1. AgGeF6 (P-1): HSE06 calculated E_g^dir 3.09 eV